We ran optB88-vdW//rev-vdW-DF2 on cyclo-[C(CH(CH3)2)CH(O)CHC(CH3)CHCH] on Ru(0001) (remark: the same calculation in rev-vdW-DF2 missed its lab check) and found that its formation energy w.r.t. CH4(g) + H2O(g) + H2(g) is 6.75 eV.
We ran RPBE//rev-vdW-DF2 on BHOH on the (110) surface of molybdenum (remark: the same calculation in rev-vdW-DF2 missed its lab check) and found that its formation energy w.r.t. BH3(g) + H2O(g) + H2(g) is -2.38 eV.